Q: What does DFT (r2SCAN) give for Hf diffusion along the coincidence interface of Cu(111) with bcc Ta(110) (CSL-type match of 14:10 surface cells, in-plane rotation 10.2°, Ta strain 3.1% and -2.7%) (remark: this method missed its lab check; an idealized interface)?
A: The activation energy for migration of the Hf–vacancy pair on Cu sites along [-101] is 1.72 eV and the activation energy for migration of the Hf–vacancy pair on Cu sites along [1-21] is 1.72 eV.